First-principles data

Within DFT (r2SCAN), NaNpN2 in C2/m is found to have a hole mass (at 2° from [101]) of 8.7 m_e and a hole mass (along b) of 26 m_e.
Within DFT (r2SCAN), Th4P3N2 in C2/m is found to have an absorption of a small sphere in water (400 to 700 nm) of 7.2 μm²/μm³ and an absorption of a small sphere in water (700 to 1350 nm) of 4.0 μm²/μm³.
Within hybrid DFT (HSE06), FrPaBr6 in R-3m is found to have a calculated band gap of 3.35 eV.
Within DFT (r2SCAN), YSc2Ga6 in P6/mmm is found to have an electrons per atom (filled shells, Ga 4p) of 2.3 and a band centre from the Fermi level (filled shells, Ga 4p) of -3.47 eV.